Calculated properties

BeGePAs (Cc), neutral Be-on-Ge antisite, 40-atom cell by PBEsol -> computed widest DOS gap near the Fermi level EF 0.547 eV, computed E_LUMO − E_HOMO 0.000 eV
tetragonal Fe₃Pd₅ (P4/mmm) by PBEsol -> unit-cell parameter a 2.704 Å, c 14.85 Å, mass per unit volume 10.70 g/cm^3, ⟨dNN⟩ 2.613 Å, minimum nearest-neighbour distance 2.607 Å
tetragonal Al₃P₂As (P4̄m2), neutral v(Al) center (site 4 of 4), 48-atom cell by HSE06 -> computed widest DOS gap near the Fermi level EF 0.609 eV, computed E_LUMO − E_HOMO 0.000 eV
cubic Ba₂ScPbO₆ (Fm3̄m), neutral Hᵢ center, 40-atom cell, from the pure elements by r2SCAN+SOC (remark: doubtful: it includes the strain energy of another functional's geometry) -> ΔEf -2.02 eV
Co2Pd3Ni4 (C2/m), (001) surface, 16.5 Å film by r2SCAN -> density of states within about 0.2 eV of the Fermi energy 0.964 states/eV per atom, spin polarisation in the vicinity of the Fermi level -73.82 %, maximum spin magnetic moment on a single atom 2.239 μ_B
WMoTe4 (Cmm2) by LDA (remark: doubtful: it includes the strain energy of another functional's geometry) -> ΔHf -0.18 eV per atom
NbCu2Zn3 (P4/mmm) by GAM (remark: doubtful: it includes the strain energy of another functional's geometry) -> ΔHf -0.06 eV per atom
tetragonal V₄W₃Mn (P4/mmm) by r2SCAN+rVV10 -> density of states within about 0.4 eV of the Fermi energy 0.648 states/eV per atom
monoclinic MgSn₃O₄ (C2/m) by rVV10 -> ΔHf -1.68 eV per atom
tetragonal CrAl₄ (I4/m) by PBEsol -> elastic modulus C13 101.9 GPa, elastic modulus C33 143.8 GPa, elastic modulus C44 65.98 GPa, maximum spin magnetic moment on a single atom 0.462 μ_B, VRH Poisson's ratio 0.388, vL (polycrystal) 6.501 km s⁻¹
(112̄0) trigonal CdZn₂S₂Te surface (P3m1), 10.2 Å film by HSE06 -> CBM depth below vacuum 3.65 eV
monoclinic Nb₁₀Mo (C2/m), neutral Oᵢ center, 33-atom cell by MS0 -> density of states within about 0.4 eV of the Fermi energy 1.075 states/eV per atom